As3 Bi1 Rh6 Sb1 (space group P-6m2) by r²SCAN with spin-orbit coupling → r2SCAN mean spin splitting at E_F 65 meV
Pb1 Pt1 Se1 (space group R3) by r²SCAN with spin-orbit coupling → r2SCAN mean spin splitting at E_F 95 meV